At the HSE06 level, a complex of carbon replacing aluminum and germanium replacing aluminum in corundum (Al2O3) (charge +1, spin 1/2, about C3 symmetry, nucleus: Al with 6 O at 1.82 to 2.16 Å, 2.99 Å from the atom with the most spin, mean of 3 alike) (remark: the isotropic part lacks core polarization) shows a ²⁷Al principal hyperfine constant A_ii (smallest in magnitude) of 4.36 MHz, an intermediate-magnitude principal value of the ²⁷Al hyperfine tensor of 4.73 MHz and a largest-magnitude principal component of A(²⁷Al) of 8.05 MHz.

At the HSE06 level, a complex of hafnium replacing aluminum and lithium replacing aluminum in AlN (charge +1, spin 1, about Cs symmetry, nucleus: Al with 4 N at 1.87 to 1.91 Å, 1.91 Å from the atom with the most spin, mean of 2 alike) (remark: the isotropic part lacks core polarization) shows a ²⁷Al principal hyperfine constant A_ii (smallest in magnitude) of -10.6 MHz, an intermediate-magnitude principal value of the ²⁷Al hyperfine tensor of -12.8 MHz and a largest-magnitude principal component of A(²⁷Al) of -13.1 MHz.